Computed values

Formula; Case; Method; Remark; Result
a free-standing (111) film of 5 cation layers cut from non-polar orthorhombic (Pbcn) HfO2; indexed on a 4.9 × 5.7 × 5.2 Å cell, at +1.5% biaxial strain, bare; one-shot HSE06 on r²SCAN+rVV10 orbitals and geometries; "not checked against measurements; it may have no barrier to the lower form; only metastable"; "surface energy γ (mean of both faces, relative to the equally strained crystal) 1.35 J m⁻²; total energy referenced to the zero-strain bulk monoclinic phase (space group P21/c) 496.5 meV per cation"
a free-standing (100) film of 8 cation layers cut from tetragonal (P42/nmc) Hf0.5Zr0.5O2; indexed on a 3.6 × 3.6 × 5.2 Å cell, Hf and Zr in alternate planes, with 1 NH3 taken up on each face per 37 Å² cell; one-shot HSE06 on r²SCAN+rVV10 orbitals and geometries; "not checked against measurements; it may have no barrier to the lower form; only metastable"; "surface energy γ (mean of both faces, relative to the crystal and free NH3 at 0 K) 0.91 J m⁻²; E_form from bulk monoclinic P21/c and free molecular NH3 at 0 K 387.4 meV per cation"